When SrGaAs (strontium gallium arsenide) (space group Pnma) is calculated with r2SCAN+rVV10, the Fermi-level DOS projected onto Sr 4d orbitals (per eV per Sr atom) is 0.021, the Fermi-level DOS projected onto Ga 4s orbitals (per eV per Ga atom) is 0.025, the Fermi-level DOS projected onto Ga 4p orbitals (per eV per Ga atom) is 0.050, the Fermi-level DOS projected onto As 4s orbitals (per eV per As atom) is 0.004 and the Fermi-level DOS projected onto As 4p orbitals (per eV per As atom) is 0.035.